When Ca₂MgAu₃Al₄ (space group P4̄m2) is calculated with r2SCAN, the density of states at the Fermi level with spin-orbit coupling is 0.46 per eV per atom.

When ZnAuTe2 (space group I-42d) is calculated with r2SCAN+rVV10, the density of states at the Fermi level with spin-orbit coupling is 0.62 per eV per atom.

We ran r2SCAN on Rh₅Pd₂Pt₅ (space group C2/m) and found that its density of states at the Fermi level with spin-orbit coupling is 1.39 per eV per atom.

When CH₄I (space group Ama2) is calculated with r2SCAN+rVV10, the density of states at the Fermi level with spin-orbit coupling is 0.10 per eV per atom.

We ran r2SCAN+rVV10 on La4BiPSe2 (space group P2/m) and found that its density of states at the Fermi level with spin-orbit coupling is 0.43 per eV per atom.

When W₄Mo₃Cr (space group P4/mmm) is calculated with r2SCAN, the density of states at the Fermi level with spin-orbit coupling is 0.49 per eV per atom.

When Pa2C2S (space group C2/c) is calculated with r2SCAN, the density of states at the Fermi level with spin-orbit coupling is 0.53 per eV per atom.

When MnCr₂IrO₈ (space group Cmmm) is calculated with r2SCAN+U, the density of states at the Fermi level with spin-orbit coupling is 0.27 per eV per atom.